compound & symmetry & functional & B0 [GPa] \\
\hline
TiBaH4 & R-3m & PBEsol & 61 \\
Pd3Mo & P63/mmc & HSE06 & 229 \\